Computed values

1. Na₃ScRh₂O₆ (#12): DFT (r2SCAN) electric field gradient (EFG) V_zz at scandium nuclei 2.44 ×10²¹ V/m², EFG asymmetry (Sc) 0.08, magnitude of e²qQ/h at the Sc site 13.0 MHz, highest ν_NQR(Sc) 2.78 MHz, electric field gradient (EFG) V_zz at rhodium nuclei -1.40 ×10²¹ V/m², EFG asymmetry (Rh) 0.01
2. CaPtZn (Pnma): DFT (r2SCAN) electric field gradient (EFG) V_zz at calcium nuclei 1.11 ×10²¹ V/m², EFG asymmetry (Ca) 0.39, magnitude of e²qQ/h at the Ca site 1.09 MHz, highest ν_NQR(Ca) 0.231 MHz, electric field gradient (EFG) V_zz at zinc nuclei 2.71 ×10²¹ V/m², EFG asymmetry (Zn) 0.65
3. MgZr₅Ru₆ (#71): DFT (r2SCAN) electric field gradient (EFG) V_zz at magnesium nuclei 0.03 ×10²¹ V/m²
4. NaPdGaO₄ (#74): DFT (r2SCAN) electric field gradient (EFG) V_zz at sodium nuclei -0.60 ×10²¹ V/m², EFG asymmetry (Na) 0.88, magnitude of e²qQ/h at the Na site 1.51 MHz, highest ν_NQR(Na) 0.849 MHz, electric field gradient (EFG) V_zz at gallium nuclei -5.58 ×10²¹ V/m², EFG asymmetry (Ga) 0.97
5. FeRh₄Ga₃ (#123): DFT (r2SCAN) electric field gradient (EFG) V_zz at iron nuclei 3.29 ×10²¹ V/m², EFG asymmetry (Fe) 0.00, electric field gradient (EFG) V_zz at rhodium nuclei -1.76 ×10²¹ V/m², EFG asymmetry (Rh) 0.04
6. CaZr₂IrO₈ (#65): DFT (r2SCAN) electric field gradient (EFG) V_zz at calcium nuclei 4.95 ×10²¹ V/m², EFG asymmetry (Ca) 0.98, magnitude of e²qQ/h at the Ca site 4.89 MHz, highest ν_NQR(Ca) 0.938 MHz, electric field gradient (EFG) V_zz at zirconium nuclei 6.20 ×10²¹ V/m², EFG asymmetry (Zr) 0.47
7. Hf₂Ni₆Ge (#164): DFT (r2SCAN) electric field gradient (EFG) V_zz at hafnium nuclei -0.36 ×10²¹ V/m², EFG asymmetry (Hf) 0.00, magnitude of e²qQ/h at the Hf site 29.0 MHz, highest ν_NQR(Hf) 6.21 MHz, electric field gradient (EFG) V_zz at nickel nuclei -2.66 ×10²¹ V/m², EFG asymmetry (Ni) 0.37
8. Cs₄K₂CuSi₂O₈ (#136): r²SCAN+U electric field gradient (EFG) V_zz at silicon nuclei 2.57 ×10²¹ V/m², EFG asymmetry (Si) 0.28
9. RhPdAl₄ (#12): DFT (r2SCAN) electric field gradient (EFG) V_zz at rhodium nuclei 0.37 ×10²¹ V/m², EFG asymmetry (Rh) 0.30, electric field gradient (EFG) V_zz at palladium nuclei 3.59 ×10²¹ V/m², EFG asymmetry (Pd) 0.91, magnitude of e²qQ/h at the Pd site 57.4 MHz, highest ν_NQR(Pd) 15.4 MHz
10. Ba₄In₂Am₂O₁₁ (#38): DFT (r2SCAN) electric field gradient (EFG) V_zz at indium nuclei -9.20 ×10²¹ V/m², EFG asymmetry (In) 0.67, magnitude of e²qQ/h at the In site 172 MHz, highest ν_NQR(In) 27.6 MHz
11. C₁₂N₂Br₂F₈ (#14): r²SCAN+rVV10 electric field gradient (EFG) V_zz at nitrogen nuclei -11.2 ×10²¹ V/m², EFG asymmetry (N) 0.17, magnitude of e²qQ/h at the N site 5.52 MHz, highest ν_NQR(N) 4.38 MHz, electric field gradient (EFG) V_zz at bromine nuclei 83.8 ×10²¹ V/m², EFG asymmetry (Br) 0.14
12. LaEuRu₄Si₄ (#123): DFT (r2SCAN) electric field gradient (EFG) V_zz at lanthanum nuclei -20.2 ×10²¹ V/m², EFG asymmetry (La) 0.00, magnitude of e²qQ/h at the La site 101 MHz, highest ν_NQR(La) 21.5 MHz, electric field gradient (EFG) V_zz at europium nuclei -18.9 ×10²¹ V/m², EFG asymmetry (Eu) 0.00
13. TlCrMoF₆ (#15): r²SCAN+U electric field gradient (EFG) V_zz at thallium nuclei -8.54 ×10²¹ V/m², EFG asymmetry (Tl) 0.17, electric field gradient (EFG) V_zz at chromium nuclei -7.23 ×10²¹ V/m², EFG asymmetry (Cr) 0.24, magnitude of e²qQ/h at the Cr site 26.2 MHz, highest ν_NQR(Cr) 13.2 MHz
14. KUSe₂Cl (#11): r²SCAN+rVV10 electric field gradient (EFG) V_zz at potassium nuclei -0.75 ×10²¹ V/m², EFG asymmetry (K) 0.48, magnitude of e²qQ/h at the K site 1.10 MHz, highest ν_NQR(K) 0.571 MHz, electric field gradient (EFG) V_zz at chlorine nuclei 3.74 ×10²¹ V/m², EFG asymmetry (Cl) 0.16
15. La4N2TeSe2 (C2/m): r²SCAN+rVV10 electric field gradient (EFG) V_zz at nitrogen nuclei -1.02 ×10²¹ V/m², EFG asymmetry (N) 0.34, magnitude of e²qQ/h at the N site 0.502 MHz, highest ν_NQR(N) 0.420 MHz, electric field gradient (EFG) V_zz at tellurium nuclei 7.95 ×10²¹ V/m², EFG asymmetry (Te) 0.11
16. Sc₂Cu₄Zn₃ (#12): DFT (r2SCAN) electric field gradient (EFG) V_zz at scandium nuclei 0.72 ×10²¹ V/m², EFG asymmetry (Sc) 0.29, magnitude of e²qQ/h at the Sc site 3.80 MHz, highest ν_NQR(Sc) 0.808 MHz
17. Ti2Zn5Al (Pbam): DFT (r2SCAN) electric field gradient (EFG) V_zz at titanium nuclei 0.28 ×10²¹ V/m², EFG asymmetry (Ti) 0.21, magnitude of e²qQ/h at the Ti site 1.65 MHz, highest ν_NQR(Ti) 0.351 MHz, electric field gradient (EFG) V_zz at aluminum nuclei 2.85 ×10²¹ V/m², EFG asymmetry (Al) 0.01
18. VW5Mo2 (I4/mmm): DFT (r2SCAN) electric field gradient (EFG) V_zz at vanadium nuclei -0.09 ×10²¹ V/m², EFG asymmetry (V) 0.00, magnitude of e²qQ/h at the V site 0.114 MHz, highest ν_NQR(V) 0.024 MHz, electric field gradient (EFG) V_zz at molybdenum nuclei -0.74 ×10²¹ V/m², EFG asymmetry (Mo) 0.58
19. Ba₂Cu₂As₃ (#63): r²SCAN+rVV10 electric field gradient (EFG) V_zz at copper nuclei 8.01 ×10²¹ V/m², EFG asymmetry (Cu) 0.29, magnitude of e²qQ/h at the Cu site 42.6 MHz, highest ν_NQR(Cu) 21.6 MHz
20. MgTa₅C₆ (#12): DFT (r2SCAN) electric field gradient (EFG) V_zz at magnesium nuclei -0.06 ×10²¹ V/m², EFG asymmetry (Mg) 0.15, magnitude of e²qQ/h at the Mg site 0.291 MHz, highest ν_NQR(Mg) 0.087 MHz
21. YTaPd₆ (#123): DFT (r2SCAN) electric field gradient (EFG) V_zz at yttrium nuclei 0.61 ×10²¹ V/m², EFG asymmetry (Y) 0.00, electric field gradient (EFG) V_zz at tantalum nuclei -2.00 ×10²¹ V/m², EFG asymmetry (Ta) 0.00, magnitude of e²qQ/h at the Ta site 153 MHz, highest ν_NQR(Ta) 32.8 MHz
22. Sr₄P₂Te (#227): r²SCAN+rVV10 electric field gradient (EFG) V_zz at tellurium nuclei 0.00 ×10²¹ V/m²
23. RbAlThS4 (P21/m): r²SCAN+rVV10 electric field gradient (EFG) V_zz at rubidium nuclei 2.45 ×10²¹ V/m², EFG asymmetry (Rb) 0.41, magnitude of e²qQ/h at the Rb site 7.90 MHz, highest ν_NQR(Rb) 4.06 MHz, electric field gradient (EFG) V_zz at aluminum nuclei -1.39 ×10²¹ V/m², EFG asymmetry (Al) 0.37
24. CsMg₃ZnP₃ (#25): DFT (r2SCAN) electric field gradient (EFG) V_zz at cesium nuclei -2.44 ×10²¹ V/m², EFG asymmetry (Cs) 0.67, magnitude of e²qQ/h at the Cs site 0.203 MHz, highest ν_NQR(Cs) 0.041 MHz, electric field gradient (EFG) V_zz at zinc nuclei -8.72 ×10²¹ V/m², EFG asymmetry (Zn) 0.20